Calculated properties

| compound | space group | system | theory | result |
|---|---|---|---|---|
| Sn12Ge11TeO48 | P1 | - | B3LYP | calculated band gap 1.84 eV |
| alpha-AlF3 | R-3c | (10-10) facet | DFT-r2SCAN | γ_surf 1.09 J/m² |
| lithium magnesium oxide (Li2MgO2) | P63/mmc | - | r2SCAN+rVV10 | calculated band gap 4.36 eV |
| Hf3PbB5 | P-6m2 | - | DFT-r2SCAN | ΔEf -0.89 eV per atom |